Calculated properties

* bixbyite In2O3 in Ia-3, Co on In's site, on the In site with 6 O neighbours at a mean 2.18 Å, net spin 4 μB at charge 0 and 3 μB at charge -1: DD-r2SCAN + one-dimensional multiphonon theory with HSE06 coupling (remark: the carrier changes its orbital on the way; a real capture probably passes through an excited state; the host also self-traps holes; from an extrapolated curve; other routes probably dominate; such values missed their lab check badly, and real capture can be far faster) direct nonradiative multiphonon hole capture cross section at room temperature, initial charge state -1 1.9e-18 cm²
* 4H-SiC, Al dopant on a C site, on the hexagonal site of C, net spin 1 μB at charge 0 and 0 μB at charge -1, in a metastable form at charge -1: HISS + one-dimensional multiphonon theory with HSE06 coupling (remark: the same atoms are lower as another defect; from an extrapolated curve; other routes probably dominate; such values missed their lab check badly, and real capture can be far faster) direct nonradiative multiphonon hole capture cross section at room temperature, initial charge state -1 2.8e-23 cm²
* monoclinic HfO2, complex of a C dopant on an O site and a La dopant on a Hf site, on the O site with 4 Hf neighbours at a mean 2.20 Å, net spin 1 μB at charge -2 and 0 μB at charge -3, in a metastable form at charge -3: DD-r2SCAN + one-dimensional multiphonon theory with HSE06 coupling (remark: the pair isn't bound at some charges; such values missed their lab check badly, and real capture can be far faster) electron trapping cross-section at room temperature, direct multiphonon mechanism, trap charge -2 before capture 2.6e-22 cm²
* diamond cubic Si in Fd-3m, complex of B on a lattice site and the Fe interstitial, net spin 4 μB at charge +1 and 3 μB at charge 0: r2SCAN + one-dimensional multiphonon theory with HSE06 coupling (remark: one charge would lose its carrier to a band; from an extrapolated curve; such values missed their lab check badly, and real capture can be far faster) direct nonradiative multiphonon hole capture cross section at room temperature, initial charge state 0 3.2e-18 cm²
* hexagonal La2O3 in P-3m1, Cu on La's site, net spin 1 μB at charge +1 and 0 μB at charge 0: r2SCAN + one-dimensional multiphonon theory with HSE06 coupling (remark: it has rearranged away from the named sites; the same atoms are lower as another defect; the host also self-traps holes; from an extrapolated curve; such values missed their lab check badly, and real capture can be far faster) direct nonradiative multiphonon hole capture cross section at room temperature, initial charge state 0 8e-17 cm²
* monoclinic Ga2O3, complex of a N dopant on an O site and the Ga vacancy, on the Ga site with 4 O neighbours at a mean 1.84 Å and the O site with 3 Ga neighbours at a mean 1.87 Å, net spin 1 μB at charge -1 and 0 μB at charge -2, in a metastable form at charge -1: DD-r2SCAN + one-dimensional multiphonon theory with HSE06 coupling (remark: one charge is never the lowest (negative U); such values missed their lab check badly, and real capture can be far faster) electron trapping cross-section at room temperature, direct multiphonon mechanism, trap charge -1 before capture 8.2e-18 cm²
* monoclinic ZrO2 in P21/c, Pd dopant on a Zr site, net spin 0 μB at charge -2 and 1 μB at charge -3: HISS + one-dimensional multiphonon theory with HSE06 coupling (remark: other routes probably dominate; such values missed their lab check badly, and real capture can be far faster) electron trapping cross-section at room temperature, direct multiphonon mechanism, trap charge -2 before capture 5.8e-21 cm²
* 2H-AlN, complex of a Ga dopant on an Al site and the N vacancy, net spin 0 μB at charge -1 and 1 μB at charge -2, in a metastable form at charge -1: r2SCAN + one-dimensional multiphonon theory with HSE06 coupling (remark: a lower electronic state was found; other routes probably dominate; such values missed their lab check badly, and real capture can be far faster) electron trapping cross-section at room temperature, direct multiphonon mechanism, trap charge -1 before capture 2.5e-20 cm²
* zinc-blende GaAs, complex of the As vacancy and the H interstitial, net spin 1 μB at charge -1 and 0 μB at charge -2: DD-r2SCAN + one-dimensional multiphonon theory with HSE06 coupling (remark: one charge is never the lowest (negative U); the same atoms are lower as another defect; one vibration describes it poorly; from an extrapolated curve; other routes probably dominate; such values missed their lab check badly, and real capture can be far faster) direct nonradiative multiphonon hole capture cross section at room temperature, initial charge state -2 4.2e-21 cm²
* rutile SnO2 in P42/mnm, Al dopant on a Sn site, net spin 1 μB at charge 0 and 0 μB at charge -1: DD-r2SCAN + one-dimensional multiphonon theory with HSE06 coupling (remark: the carrier changes its orbital on the way; from an extrapolated curve; near or past the s-wave limit, so it only shows fast capture; such values missed their lab check badly, and real capture can be far faster) direct nonradiative multiphonon hole capture cross section at room temperature, initial charge state -1 2.7e-12 cm²
* rutile TiO2 in P42/mnm, Cu on Ti's site, net spin 5 μB at charge +2 and 4 μB at charge +1, in a metastable form at charge +1: DD-r2SCAN + one-dimensional multiphonon theory with HSE06 coupling (remark: the same atoms are lower as another defect; depends on the cell's size; the host also self-traps holes; from an extrapolated curve; such values missed their lab check badly, and real capture can be far faster) direct nonradiative multiphonon hole capture cross section at room temperature, initial charge state +1 1.3e-15 cm²
* cubic Y2O3, Cu dopant on an Y site, on the Y site with 6 O neighbours at a mean 2.28 Å, net spin 2 μB at charge +2 and 1 μB at charge +1: HSE06 + one-dimensional multiphonon theory (remark: the same atoms are lower as another defect; the host also self-traps holes; such values missed their lab check badly, and real capture can be far faster) direct nonradiative multiphonon hole capture cross section at room temperature, initial charge state +1 5.6e-21 cm², direct nonradiative multiphonon hole capture cross section at T = 150 K, initial charge state +1 7.2e-23 cm², direct nonradiative multiphonon hole capture cross section at T = 450 K, initial charge state +1 4.8e-20 cm², hole capture coefficient Cp at room temperature by direct multiphonon capture, initial charge state +1 3.8e-14 cm³/s, apparent activation energy Eσ for hole capture at charge +1, from the cross-section near 300 K 0.15 eV
* α-Al2O3 in R-3c, complex of a C dopant on an O site and the H interstitial, net spin 0 μB at charge +1 and 1 μB at charge 0: r2SCAN + one-dimensional multiphonon theory with HSE06 coupling (remark: a lower electronic state was found; one vibration describes it poorly; from an extrapolated curve; other routes probably dominate; depends on where the coupling is taken; such values missed their lab check badly, and real capture can be far faster) electron trapping cross-section at room temperature, direct multiphonon mechanism, trap charge +1 before capture 6.9e-18 cm²
* InGaZnO4 in P2/m, complex of a Si dopant on a Ga site and the Ga vacancy, with its cations ordered, net spin 1 μB at charge -1 and 0 μB at charge -2, in a metastable form at charge -1: HISS + one-dimensional multiphonon theory with HSE06 coupling (remark: one charge is never the lowest (negative U); from an extrapolated curve; near or past the s-wave limit, so it only shows fast capture; depends on where the coupling is taken; such values missed their lab check badly, and real capture can be far faster) direct nonradiative multiphonon hole capture cross section at room temperature, initial charge state -2 9.9e-15 cm²
* tetragonal SrTiO3 in I4/mcm, Ni dopant on a Ti site, net spin 1 μB at charge -1 and 2 μB at charge -2: DD-r2SCAN + one-dimensional multiphonon theory with HSE06 coupling (remark: one charge is never the lowest (negative U); the carrier changes its orbital on the way; depends on the cell's size; may include a distortion of the host itself; depends on where the coupling is taken; such values missed their lab check badly, and real capture can be far faster) electron trapping cross-section at room temperature, direct multiphonon mechanism, trap charge -1 before capture 9.6e-20 cm²
* beta-Si3N4, complex of an Al dopant on a Si site and a Si-on-N antisite, on the N site with 3 Si neighbours at a mean 1.73 Å, net spin 0 μB at charge 0 and 1 μB at charge -1, in a metastable form at charge -1: HISS + one-dimensional multiphonon theory with HSE06 coupling (remark: one charge is never the lowest (negative U); the pair isn't bound at some charges; near or past the s-wave limit, so it only shows fast capture; such values missed their lab check badly, and real capture can be far faster) electron trapping cross-section at room temperature, direct multiphonon mechanism, trap charge 0 before capture 3.8e-14 cm²
* zircon-type HfSiO4, Sc dopant on a Hf site, net spin 1 μB at charge 0 and 0 μB at charge -1: DD-r2SCAN + one-dimensional multiphonon theory with HSE06 coupling (remark: the same atoms are lower as another defect; from an extrapolated curve; near or past the s-wave limit, so it only shows fast capture; such values missed their lab check badly, and real capture can be far faster) direct nonradiative multiphonon hole capture cross section at room temperature, initial charge state -1 1.6e-12 cm²
* zinc-blende InP in F-43m, Re on In's site, net spin 1 μB at charge +1 and 0 μB at charge 0: HSE06 + one-dimensional multiphonon theory (remark: from an extrapolated curve; other routes probably dominate; such values missed their lab check badly, and real capture can be far faster) direct nonradiative multiphonon hole capture cross section at room temperature, initial charge state 0 9e-24 cm², direct nonradiative multiphonon hole capture cross section at T = 450 K, initial charge state 0 1e-22 cm², hole capture coefficient Cp at room temperature by direct multiphonon capture, initial charge state 0 1.3e-16 cm³/s, apparent activation energy Eσ for hole capture at charge 0, from the cross-section near 300 K 0.15 eV